Calculated properties

[SevenNet-0 (machine-learned potential)] monoclinic HZO in P2_1/m, No. 11: average volume per atom = 11.5 A^3/atom